{"formula": "Be5Sc", "sg": "P6/mmm", "case": "-0.5% biaxial strain in the (0001) plane", "xc": "PET-MAD-S 1.6 (machine-learned potential)", "volume [Å³/atom]": 10}
{"formula": "ZrTiCo2As2", "sg": "P-4m2", "xc": "HSE03", "theoretical band gap [eV]": 1.5}
{"formula": "TiRe7", "sg": "P2/m", "xc": "SevenNet-0 (machine-learned potential)", "formation energy [eV/atom]": -0.1}
{"formula": "Ag2Cu3Cl4Br", "sg": "R3m", "xc": "PBE", "volume [Å³/atom]": 23}
{"formula": "zinc telluride", "sg": "F-43m", "expt.": "band gap 2.26 eV (cubic, 300 K)", "xc": "GW (G0W0 from PBE)", "theoretical band gap [eV]": 2.2}
{"formula": "InGa5N6", "sg": "R3", "case": "+0.8% biaxial strain in the (11-20) plane", "xc": "PBE+D3(BJ)", "theoretical smallest direct gap [eV]": 1.163}
{"formula": "monoclinic Li2MnO3", "case": "+1.6% uniaxial strain along [010]", "xc": "LDA", "net magnetic moment [μB/atom]": 0.0}
{"formula": "orthorhombic thallium iodide", "expt.": "band gap 2.79 eV", "xc": "HSE06@PBE", "theoretical band gap [eV]": 2.5}
{"formula": "In2GaAs3", "sg": "P3m1", "case": "+4.5% biaxial strain in the (0001) plane, other dimensions held", "xc": "PBEsol", "energy relative to the unstrained cell [meV/atom]": 41.54, "mean in-plane stress, positive in tension [GPa]": 5.064}
{"formula": "Nd2NiO4", "sg": "I4/mmm", "case": "-1% biaxial strain in the (110) plane", "xc": "rigid-ion Morse (force field)", "energy relative to the unstrained cell [meV/atom]": 2.395, "mean in-plane stress, positive in tension [GPa]": -2.782}
{"formula": "vanadium disulfide", "case": "2D slab", "xc": "LDA", "work function [eV]": 5.7}
{"formula": "CuSnO2", "sg": "P4mm", "case": "-1.5% biaxial strain in the (001) plane", "xc": "LDA", "energy relative to the unstrained cell [meV/atom]": 5.227, "mean in-plane stress, positive in tension [GPa]": -3.202}